Calculated properties

orthorhombic intermetallic Sr3Au4In4 (Immm) by r2SCAN -> imaginary part of the dielectric constant due to interband transitions at 3 eV 11, imaginary part of the dielectric constant due to interband transitions at 5 eV 4.6
tetragonal intermetallic Sr2Rh3ZnGa4 (P-4m2) by r2SCAN -> Rh 4d orbital occupancy per atom 8.6, centre of gravity of the occupied Rh 4d states with respect to the Fermi energy -2.31 eV, Zn 3d orbital occupancy per atom 9.9, centre of gravity of the occupied Zn 3d states with respect to the Fermi energy -7.62 eV, Ga 4s orbital occupancy per atom 1.3, centre of gravity of the occupied Ga 4s states with respect to the Fermi energy -6.67 eV
orthorhombic thallium iron sulfide (Tl2Fe3S4) (Ibam) by r2SCAN -> energy above the convex hull 0.0 meV/atom, cohesive energy (E_coh) 3.88 eV/atom, mass per unit volume 6.02 g/cm³, SOC-corrected formation energy -0.512 eV/atom; vs observed: density = 6.15 g/cm³ (Cs2Mn3S4 type, X-ray density, X-ray diffraction)
rhombohedral intermetallic Sr2RhCu (R3m) by r²SCAN+rVV10 -> CIELAB lightness 73, CIELAB a* 1, b* (CIELAB color) -1, C* value in CIELAB color space 2
Sc2Au3 (I4/mmm) by r2SCAN -> mean Bader charge on scandium atoms 1.68 e, mean Bader charge on gold atoms -1.12 e
monoclinic K4Ru2H7P4O18 (P21/c) by r2SCAN -> EFG tensor eigenvalue Vzz for Ru 1.92 ×10²¹ V/m², asymmetry parameter of the electric field gradient at Ru 0.11, size of the Ru NMR quadrupolar coupling CQ 21.3 MHz, position of the highest-frequency peak in the ruthenium NQR spectrum 6.38 MHz
AgPdIrF6 (P42nm) by r2SCAN -> EFG tensor eigenvalue Vzz for Ag 3.26 ×10²¹ V/m², asymmetry parameter of the electric field gradient at Ag 0.16
tetragonal yttrium scandium copper arsenide (YScCu2As4) (P4mm) by r2SCAN -> g(EF) 0.21 per eV per atom